Cr2Pt3Cu (P4/mmm, no. 123) was studied in PET-OMat-S (machine-learned potential), where its isotropic shear modulus μ (Hill approximation) equals 100.8 GPa, its aggregate Young's modulus Y (VRH) equals 258.8 GPa, its elastic stiffness c11 equals 401.8 GPa, its elastic stiffness c12 equals 65.14 GPa, its elastic stiffness c13 equals 151.2 GPa and its elastic stiffness c33 equals 265.9 GPa.

MoCoGe (Pnma) was studied in SevenNet-l3i5 (machine-learned potential), where its isotropic shear modulus μ (Hill approximation) equals 55.18 GPa, its aggregate Young's modulus Y (VRH) equals 152.1 GPa, its isotropic Poisson ratio (VRH) equals 0.378, its polycrystalline P-wave velocity equals 5.497 km s⁻¹, its polycrystalline shear wave velocity equals 2.432 km s⁻¹ and its Debye temperature (elastic) equals 343.2 K.

B2 NpTe was studied in MACE-MPA-0 (machine-learned potential), where its isotropic shear modulus μ (Hill approximation) equals 34.56 GPa, its aggregate Young's modulus Y (VRH) equals 88.52 GPa, its elastic stiffness c11 equals 109.6 GPa, its elastic stiffness c12 equals 46.16 GPa, its elastic stiffness c44 equals 36.60 GPa and its isotropic Poisson ratio (VRH) equals 0.281.

Within PET-MAD-S 1.6 (machine-learned potential), Al3Se2S (Immm) is found to have an isotropic shear modulus μ (Hill approximation) of 36.38 GPa, an aggregate Young's modulus Y (VRH) of 92.22 GPa, an isotropic Poisson ratio (VRH) of 0.267, a polycrystalline P-wave velocity of 5.349 km s⁻¹, a polycrystalline shear wave velocity of 3.014 km s⁻¹ and a Debye temperature (elastic) of 375.9 K.

Pd6Mg2B (Fm-3m, no. 225) was studied in MACE-MPA-0 (machine-learned potential), where its isotropic shear modulus μ (Hill approximation) equals 48.78 GPa, its aggregate Young's modulus Y (VRH) equals 129.8 GPa, its elastic stiffness c11 equals 180.8 GPa, its elastic stiffness c12 equals 101.6 GPa, its elastic stiffness c44 equals 56.07 GPa and its isotropic Poisson ratio (VRH) equals 0.331.

Within MACE-MPA-0 (machine-learned potential), TaCoAg2Al4 (P4/mmm, no. 123) is found to have an isotropic shear modulus μ (Hill approximation) of 39.53 GPa, an aggregate Young's modulus Y (VRH) of 107.8 GPa, an elastic stiffness c11 of 180.7 GPa, an elastic stiffness c12 of 133.6 GPa, an elastic stiffness c13 of 100.9 GPa and an elastic stiffness c33 of 165.4 GPa.

Cd4ZnHgS6 (P1, no. 1) was studied in Stillinger-Weber (force field), where its isotropic shear modulus μ (Hill approximation) equals 35.66 GPa, its aggregate Young's modulus Y (VRH) equals 90.30 GPa, its isotropic Poisson ratio (VRH) equals 0.266, its polycrystalline P-wave velocity equals 4.623 km s⁻¹, its polycrystalline shear wave velocity equals 2.610 km s⁻¹ and its Debye temperature (elastic) equals 299.7 K.

Within PET-OMat-S (machine-learned potential), RhCu5 (C2/m) is found to have an isotropic shear modulus μ (Hill approximation) of 50.91 GPa, an aggregate Young's modulus Y (VRH) of 137.7 GPa, an isotropic Poisson ratio (VRH) of 0.353, a polycrystalline P-wave velocity of 4.859 km s⁻¹, a polycrystalline shear wave velocity of 2.319 km s⁻¹ and a Debye temperature (elastic) of 336.4 K.

NdRu2AsP (I4mm, no. 107) was studied in PET-OMat-S (machine-learned potential), where its isotropic shear modulus μ (Hill approximation) equals 62.58 GPa, its aggregate Young's modulus Y (VRH) equals 157.6 GPa, its elastic stiffness c11 equals 251.9 GPa, its elastic stiffness c12 equals 111.4 GPa, its elastic stiffness c13 equals 64.23 GPa and its elastic stiffness c33 equals 108.8 GPa.

Within rev-vdW-DF2, GeP (P-3m1, no. 164) is found to have an isotropic shear modulus μ (Hill approximation) of 32.14 GPa, an aggregate Young's modulus Y (VRH) of 77.35 GPa, an elastic stiffness c11 of 136.0 GPa, an elastic stiffness c12 of 29.90 GPa, an elastic stiffness c13 of 27.35 GPa and an elastic stiffness c33 of 34.87 GPa.

Within PET-OMat-S (machine-learned potential), Ga2Sb2Te5Se (P1) is found to have an isotropic shear modulus μ (Hill approximation) of 10.21 GPa, an aggregate Young's modulus Y (VRH) of 25.34 GPa, an isotropic Poisson ratio (VRH) of 0.241, a polycrystalline P-wave velocity of 2.386 km s⁻¹, a polycrystalline shear wave velocity of 1.394 km s⁻¹ and a Debye temperature (elastic) of 141.0 K.

CaPdSi (P21/c) was studied in MACE-MPA-0 (machine-learned potential), where its isotropic shear modulus μ (Hill approximation) equals 33.80 GPa, its aggregate Young's modulus Y (VRH) equals 85.32 GPa, its isotropic Poisson ratio (VRH) equals 0.262, its polycrystalline P-wave velocity equals 4.641 km s⁻¹, its polycrystalline shear wave velocity equals 2.635 km s⁻¹ and its Debye temperature (elastic) equals 322.1 K.